First-principles data

## amorphous 18.3Al2O3-28.4TiO2-27.2SiO2-26HfO2 (mol%)
r²SCAN+rVV10 results
remark: a learned potential made the glass
mass density (ρ): 4.537 g/cm3
Young's modulus: 106 GPa
average cation coordination: 4.92
average bond length: 1.882 Å
energy of formation from the elements: -3.27 eV/atom

## amorphous 61.4In2O3-14Al2O3-24.6SiO2 (mol%)
r²SCAN+rVV10 results
remark: a learned potential made the glass
mass density (ρ): 5.832 g/cm3
Young's modulus: 109 GPa
average cation coordination: 5.29
average bond length: 2.056 Å
energy of formation from the elements: -2.19 eV/atom

## W64Ta36 glass
r²SCAN results
remark: a learned potential made the glass
mass density (ρ): 17.61 g/cm3
mean coordination: 12.8
average bond length: 2.926 Å
energy of formation from the elements: 0.278 eV/atom

## amorphous 74.2SiO2-14.5B2O3-11.3La2O3 (mol%)
r²SCAN+rVV10 results
remark: a learned potential made the glass
mass density (ρ): 2.978 g/cm3
Young's modulus: 56.3 GPa
average cation coordination: 4.24
average bond length: 1.819 Å
energy of formation from the elements: -3.01 eV/atom

## amorphous As36S64
r²SCAN+rVV10 results
remark: a learned potential made the glass
mass density (ρ): 2.971 g/cm3
Young's modulus: 13.5 GPa
mean coordination: 2.37
average bond length: 2.265 Å
energy of formation from the elements: -0.0530 eV/atom

## amorphous Si0.53Mg0.47O0.568N0.641
r²SCAN+rVV10 results
remark: a learned potential made the glass
mass density (ρ): 2.923 g/cm3
Young's modulus: 154 GPa
average cation coordination: 4.30
average bond length: 1.896 Å
energy of formation from the elements: -1.96 eV/atom

## amorphous 39.9Al2O3-60.1SiO2 (mol%)
a learned potential results
mass density (ρ): 2.573 g/cm3
number density: 76.63 atoms/nm³
mean coordination of the cations: 4.201

## amorphous Hf62Al38 oxynitride with 19% N
r²SCAN+rVV10 results
remark: a learned potential made the glass
mass density (ρ): 7.749 g/cm3
Young's modulus: 161 GPa
average cation coordination: 5.53
average bond length: 2.028 Å
energy of formation from the elements: -3.14 eV/atom

## amorphous Hf62La30Ti8 oxide
r²SCAN+rVV10 results
remark: a learned potential made the glass
mass density (ρ): 7.952 g/cm3
Young's modulus: 118 GPa
average cation coordination: 6.45
average bond length: 2.219 Å
energy of formation from the elements: -3.73 eV/atom

## amorphous 51.6In2O3-38.7SiO2-9.7Ga2O3 (mol%)
r²SCAN+rVV10 results
remark: a learned potential made the glass
mass density (ρ): 5.564 g/cm3
Young's modulus: 91.7 GPa
average cation coordination: 5.08
average bond length: 2.025 Å
energy of formation from the elements: -2.12 eV/atom

## amorphous 64.9SiO2-30.4MgO-4.7P2O5 (mol%)
r²SCAN+rVV10 results
remark: a learned potential made the glass
mass density (ρ): 2.528 g/cm3
Young's modulus: 71.1 GPa
average cation coordination: 4.19
average bond length: 1.743 Å
energy of formation from the elements: -2.90 eV/atom

## amorphous Zr0.52Sr0.33La0.15O0.748N0.564
r²SCAN+rVV10 results
remark: a learned potential made the glass
mass density (ρ): 5.163 g/cm3
Young's modulus: 87.7 GPa
average cation coordination: 5.62
average bond length: 2.353 Å
energy of formation from the elements: -2.60 eV/atom

## amorphous Ta82La12Nb6 oxide
r²SCAN+rVV10 results
remark: a learned potential made the glass
mass density (ρ): 7.287 g/cm3
Young's modulus: 88.0 GPa
average cation coordination: 5.91
average bond length: 2.052 Å
energy of formation from the elements: -3.12 eV/atom

## amorphous Sb25Ge24Te51
r²SCAN+rVV10 results
remark: a learned potential made the glass
mass density (ρ): 5.718 g/cm3
Young's modulus: 24.6 GPa
mean coordination: 2.81
average bond length: 2.801 Å
energy of formation from the elements: 0.0450 eV/atom

## amorphous Si37Ge11Se39Te13
r²SCAN+rVV10 results
remark: a learned potential made the glass
mass density (ρ): 3.783 g/cm3
Young's modulus: 26.5 GPa
mean coordination: 2.94
average bond length: 2.393 Å
energy of formation from the elements: -0.174 eV/atom

## amorphous Si0.63B0.28Al0.09O0.797N0.679
r²SCAN+rVV10 results
remark: a learned potential made the glass
mass density (ρ): 2.533 g/cm3
Young's modulus: 131 GPa
average cation coordination: 3.74
average bond length: 1.639 Å
energy of formation from the elements: -1.94 eV/atom

## amorphous 25.4Na2O-50.7SiO2-23.9Al2O3 (mol%)
r²SCAN+rVV10 results
remark: a learned potential made the glass
mass density (ρ): 2.484 g/cm3
Young's modulus: 66.1 GPa
average cation coordination: 4.54
average bond length: 2.000 Å
energy of formation from the elements: -2.89 eV/atom

## amorphous Ge27Se73
r²SCAN+rVV10 results
remark: a learned potential made the glass
mass density (ρ): 4.096 g/cm3
Young's modulus: 14.2 GPa
mean coordination: 2.54
average bond length: 2.375 Å
energy of formation from the elements: -0.164 eV/atom

## Fe66B28Ga6 glass
r²SCAN results
remark: a learned potential made the glass
mass density (ρ): 7.214 g/cm3
mean coordination: 11.9
average bond length: 2.430 Å
energy of formation from the elements: -0.0218 eV/atom

## amorphous Ni54N27Zr19
r²SCAN results
remark: a learned potential made the glass
mass density (ρ): 7.423 g/cm3
mean coordination: 9.60
average bond length: 2.478 Å
energy of formation from the elements: -0.494 eV/atom

## Co71Nb17B12 glass
r²SCAN results
remark: a learned potential made the glass
mass density (ρ): 8.596 g/cm3
mean coordination: 12.2
average bond length: 2.522 Å
energy of formation from the elements: 0.0207 eV/atom

## Fe55B31Al14 glass
r²SCAN results
remark: a learned potential made the glass
mass density (ρ): 6.232 g/cm3
mean coordination: 11.8
average bond length: 2.418 Å
energy of formation from the elements: -0.0446 eV/atom

## Fe51Co39B10 glass
r²SCAN results
remark: a learned potential made the glass
mass density (ρ): 7.960 g/cm3
mean coordination: 12.5
average bond length: 2.503 Å
energy of formation from the elements: 0.0416 eV/atom

## amorphous 75HfO2-16TiO2-9SrO (mol%)
r²SCAN+rVV10 results
remark: a learned potential made the glass
mass density (ρ): 8.168 g/cm3
Young's modulus: 131 GPa
average cation coordination: 6.33
average bond length: 2.132 Å
energy of formation from the elements: -3.64 eV/atom